We ran DFT (r2SCAN) on interstitial Pd in MgZn3Se4 [P-43m] (an ordered alloy) (remark: this charge state isn't settled) and found that its distance from the Pd atom to its nearest neighbour, Zn (charge +2) is 2.69 Å.